First-principles data

At the LAK on r2SCAN geometries level, an O atom (bonded to 1 Ga and 2 Zn at 1.84 to 1.94 Å) (the lower in coupling of 2 such) in non-crystalline In–Ga–Zn oxide with [In]:[Ga]:[Zn] = 1:1:2 (defect-free, melt-quenched sample 6) (remark: such values missed their lab check; a learned potential made the glass; the sign means little, as η is near 1) shows a quadrupole coupling C_Q of ¹⁷O of 4.14 MHz.

At the r2SCAN with semicore states level, an O atom (bonded to 1 In and 3 Zn at 1.97 to 2.12 Å) in a-InGaZnO₄ obtained at a quenching rate of 3 K ps⁻¹ (defect-free, melt-quenched sample 1) (remark: such values missed their lab check; a learned potential made the glass) shows a quadrupole coupling C_Q of ¹⁷O of 2.67 MHz.

At the DFT-r2SCAN level, an O atom (bonded to 3 Ga; 3.38 Å from the defect) at an O vacancy holding two H (charge +2; as one H on metal and a hydroxyl; the missing O was bonded to 3 Ga; nearest metals Ga at 1.8 Å, Ga at 1.9 Å, Ga at 2.4 Å, Ga at 3.1 Å and Ga at 3.5 Å) in am-Ga₂O₃ (remark: such values missed their lab check; a learned potential made the glass) shows a quadrupole coupling C_Q of ¹⁷O of 6.12 MHz and a field-gradient asymmetry η of 0.42.

At the LAK on r2SCAN geometries level, an O atom (bonded to 2 In and 2 Zn; 3.10 Å from the defect) at an O vacancy (charge +2; the missing O was bonded to 3 In; nearest metals In at 2.1 Å, In at 2.3 Å, In at 2.9 Å, Zn at 2.9 Å and Zn at 3.1 Å) in amorphous In-Zn-O with In:Zn = 1:5 (remark: such values missed their lab check; a learned potential made the glass; includes a lasting rearrangement of the glass) shows a quadrupole coupling C_Q of ¹⁷O of -1.80 MHz.

According to LAK on r2SCAN geometries, an O atom (bonded to 2 In and 1 Ga at 1.81 to 2.16 Å) in amorphous In-Ga-Zn oxide (In:Ga:Zn = 10:1:1) (defect-free, quenched sample 4) (remark: such values missed their lab check; a learned potential made the glass) has a quadrupole coupling C_Q of ¹⁷O of 3.77 MHz.

At the DFT-r2SCAN level, an O atom (neighbours Ga at 1.87 Å (which has 3 O), Ga at 2.00 Å (5 O), Ga at 2.01 Å (5 O), In at 2.42 Å (6 O); 2.38 Å from the defect) at an O vacancy holding one H (charge +1; as H on metal; the missing O was bonded to 3 Ga; nearest metals Ga at 1.7 Å, Ga at 2.0 Å, Ga at 2.2 Å, Ga at 3.5 Å and Ga at 3.5 Å) in non-crystalline In–Ga–Zn oxide with [In]:[Ga]:[Zn] = 1:3:2 (remark: such values missed their lab check; a learned potential made the glass) shows a quadrupole coupling C_Q of ¹⁷O of 3.53 MHz and a field-gradient asymmetry η of 0.83.

At the HSE06 on r2SCAN geometries level, an O atom (bonded to 1 In, 1 Ga and 2 Zn; to 2 In, 1 Ga and 1 Zn without the defect; 2.17 Å from the defect) at an O vacancy holding one H (charge +1; as H on metal; the missing O was bonded to 2 In and 1 Zn; nearest metals In at 1.8 Å, Zn at 1.9 Å, In at 2.1 Å, In at 3.3 Å and Zn at 3.4 Å) in amorphous In-Ga-Zn oxide (In:Ga:Zn = 3:1:1) (remark: such values missed their lab check; a learned potential made the glass; includes a lasting rearrangement of the glass) shows a quadrupole coupling C_Q of ¹⁷O of -2.17 MHz.

According to DFT-r2SCAN, an O atom (bonded to 2 In and 1 Zn; 1.97 Å from the defect) at interstitial H (charge -1; as a hydroxyl; nearest metals Ga at 2.4 Å, In at 2.7 Å, In at 2.9 Å, Zn at 2.9 Å and In at 3.1 Å) in non-crystalline In–Ga–Zn oxide with [In]:[Ga]:[Zn] = 2:1:1 (remark: such values missed their lab check; a learned potential made the glass; the structure isn't a minimum in HSE06; it may ionize in a larger cell; metals trap two of the electrons, and in HSE06 such forms are almost never as stable as charge +1; includes a lasting rearrangement of the glass) has a quadrupole coupling C_Q of ¹⁷O of 4.69 MHz and a field-gradient asymmetry η of 0.61.

At the DFT-r2SCAN level, an O atom (bonded to 3 Ga; to 3 Ga and 1 Zn without the defect; 2.54 Å from the defect) at an O vacancy holding one H (charge -1; as H on metal; the missing O was bonded to 2 Ga and 1 Zn; nearest metals Ga at 1.6 Å, Ga at 1.7 Å, Zn at 2.1 Å, Zn at 2.6 Å and Zn at 3.5 Å) in amorphous Ga-Zn-O with Ga:Zn = 1:2 (remark: such values missed their lab check; a learned potential made the glass; metals trap two of the electrons, and in HSE06 such forms are almost never as stable as charge +1) shows a quadrupole coupling C_Q of ¹⁷O of 5.25 MHz and a field-gradient asymmetry η of 0.35.

According to DFT-r2SCAN, an O atom (bonded to 4 In at 2.15 to 2.30 Å) in non-crystalline In–Ga–Zn oxide with [In]:[Ga]:[Zn] = 4:2:3 (defect-free, melt-quenched sample 6) (remark: such values missed their lab check; a learned potential made the glass) has a quadrupole coupling C_Q of ¹⁷O of 2.34 MHz and a field-gradient asymmetry η of 0.25.

At the HSE06 on r2SCAN geometries level, an O atom (bonded to 1 In and 2 Zn; 3.77 Å from the defect) at interstitial H (charge +1; as a hydroxyl; nearest metals Ga at 2.4 Å, Zn at 2.6 Å, In at 2.7 Å, Ga at 2.8 Å and In at 2.9 Å) in non-crystalline In–Ga–Zn oxide with [In]:[Ga]:[Zn] = 2:2:1 (remark: such values missed their lab check; a learned potential made the glass) shows a quadrupole coupling C_Q of ¹⁷O of 4.96 MHz.

At the DFT-r2SCAN level, an O atom (bonded to 2 In and 2 Ga at 2.00 to 2.24 Å) in non-crystalline In–Ga–Zn oxide with [In]:[Ga]:[Zn] = 4:1:1 (defect-free, melt-quenched sample 2) (remark: such values missed their lab check; a learned potential made the glass) shows a quadrupole coupling C_Q of ¹⁷O of 2.46 MHz and a field-gradient asymmetry η of 0.62.

According to LAK on r2SCAN geometries, an O atom (bonded to 1 In and 3 Zn; 3.31 Å from the defect) at an O vacancy holding one H (charge -1; as H on metal; the missing O was bonded to 2 In, 1 Ga and 1 Zn; nearest metals In at 2.0 Å, Zn at 2.0 Å, Ga at 2.5 Å, In at 2.6 Å and Zn at 3.1 Å) in amorphous In-Ga-Zn oxide (In:Ga:Zn = 1:3:6) (remark: such values missed their lab check; a learned potential made the glass; the structure isn't a minimum in HSE06; metals trap two of the electrons, and in HSE06 such forms are almost never as stable as charge +1; includes a lasting rearrangement of the glass) has a quadrupole coupling C_Q of ¹⁷O of -2.31 MHz.

According to DFT-r2SCAN, an O atom (bonded to 1 Ga and 2 Zn; 3.29 Å from the defect) at an O vacancy holding one H (charge +1; as H on metal; the missing O was bonded to 4 Zn; nearest metals Zn at 1.9 Å, Zn at 2.1 Å, Zn at 2.4 Å, Zn at 2.8 Å and Zn at 2.9 Å) in amorphous In-Ga-Zn oxide (In:Ga:Zn = 1:1:4) (remark: such values missed their lab check; a learned potential made the glass) has a quadrupole coupling C_Q of ¹⁷O of -3.76 MHz and a field-gradient asymmetry η of 0.52.

According to DFT-r2SCAN, an O atom (bonded to 4 In at 2.09 to 2.29 Å) in am-In₂O₃ (defect-free, melt-quenched sample 4) (remark: such values missed their lab check; a learned potential made the glass) has a quadrupole coupling C_Q of ¹⁷O of 1.56 MHz and a field-gradient asymmetry η of 0.30.

According to r2SCAN with semicore states, an O atom (bonded to 1 In and 3 Zn at 1.99 to 2.25 Å) in non-crystalline In–Ga–Zn oxide with [In]:[Ga]:[Zn] = 5:1:6 (defect-free, melt-quenched sample 4) (remark: such values missed their lab check; a learned potential made the glass) has a quadrupole coupling C_Q of ¹⁷O of -1.30 MHz.

At the HSE06 on r2SCAN geometries level, an O atom (bonded to 3 Ga at 1.91 to 1.99 Å) in amorphous Ga-Zn-O with Ga:Zn = 5:1 (defect-free, melt-quenched sample 2) (remark: such values missed their lab check; a learned potential made the glass) shows a quadrupole coupling C_Q of ¹⁷O of 5.13 MHz.

According to HSE06 on r2SCAN geometries, an O atom (bonded to 2 In and 2 Ga; 3.28 Å from the defect) at an O vacancy holding one H (charge +1; as H on metal; the missing O was bonded to 1 In and 3 Ga; nearest metals Ga at 2.0 Å, In at 2.3 Å, Ga at 2.4 Å, Ga at 2.9 Å and In at 3.6 Å) in amorphous In-Ga-O with In:Ga = 1:5 (remark: such values missed their lab check; a learned potential made the glass) has a quadrupole coupling C_Q of ¹⁷O of 3.72 MHz.

According to DFT-r2SCAN, an O atom (bonded to 1 In and 2 Ga; 2.50 Å from the defect) at interstitial H (charge -1; as H on metal; nearest metals Ga at 1.8 Å, In at 2.0 Å, Ga at 2.8 Å, Ga at 3.0 Å and Ga at 3.2 Å) in non-crystalline In–Ga–Zn oxide with [In]:[Ga]:[Zn] = 2:3:1 (remark: such values missed their lab check; a learned potential made the glass; usually not the lowest form at this charge) has a quadrupole coupling C_Q of ¹⁷O of 5.70 MHz and a field-gradient asymmetry η of 0.30.

At the DFT-r2SCAN level, an O atom (bonded to 2 In and 1 Zn at 2.03 to 2.24 Å) in non-crystalline In–Ga–Zn oxide with [In]:[Ga]:[Zn] = 3:1:2 (defect-free, melt-quenched sample 2) (remark: such values missed their lab check; a learned potential made the glass) shows a quadrupole coupling C_Q of ¹⁷O of -2.47 MHz and a field-gradient asymmetry η of 0.27.

At the LAK on r2SCAN geometries level, an O atom (bonded to 3 Ga; 2.89 Å from the defect) at interstitial H (charge +1; as a hydroxyl; nearest metals Ga at 2.2 Å, Zn at 2.4 Å, Zn at 2.5 Å, Zn at 2.6 Å and Ga at 2.7 Å) in amorphous Ga-Zn-O with Ga:Zn = 1:1 (remark: such values missed their lab check; a learned potential made the glass) shows a quadrupole coupling C_Q of ¹⁷O of 5.70 MHz.

At the DFT-r2SCAN level, an O atom (bonded to 3 In; 2.66 Å from the defect) at interstitial H (charge +1; as a hydroxyl; nearest metals Zn at 2.6 Å, In at 2.7 Å, Zn at 2.8 Å, In at 2.9 Å and In at 3.2 Å) in amorphous In-Zn oxide (In:Zn = 5:1) (remark: such values missed their lab check; a learned potential made the glass) shows a quadrupole coupling C_Q of ¹⁷O of 3.40 MHz and a field-gradient asymmetry η of 0.22.